AgCd2AlS4 (I-42m) / r2SCAN meta-GGA / formation energy from the elements: -0.9 eV per atom
1T-TiTe2 (P-3m1) / rev-vdW-DF2 / formation energy from the elements: -0.7 eV per atom [expt.: formation enthalpy = -50.9 kcal/mol]
tetragonal Ir4CoAl5 (P4/mmm), under biaxial strain of +2.4% in the (001) plane, other dimensions fixed / MS2 / calculated bandgap energy: 0.0 eV
rhombohedral Bi2SbGaS6 (R3m), 6 GPa / HSE06+D3(BJ) / calculated direct gap E_g,dir: 0.632 eV
monoclinic ZrNb4 (C2/m) / HSE06 hybrid DFT / formation energy from the elements: 0.1 eV per atom
tetragonal In4GeBi2Te (I-42m), with the lattice vectors of In4GeSb2Te / B1WC (remark: doubtful: the run may have ended in a false, metastable or unconverged electronic or spin state) / calculated direct gap E_g,dir: 0.282 eV
PbSn2ZnTe4 (Pmm2) / r2SCAN meta-GGA / cell volume per atom: 32 Å3/atom
cubic LaRuZn4 (F-43m) / HISS+SOC / cell volume per atom: 17 Å3/atom